First-principles data

DFT (r2SCAN) predicts that the calcium neodymium niobium oxide Ca₂NdNbO₆ (P2₁/c, No. 14) has a volume of 13.7 Å³/atom.

DFT (r2SCAN) predicts that the zirconium tungsten nitride Zr₃WN₆ (Iba2, No. 45) has a volume of 12.7 Å³/atom.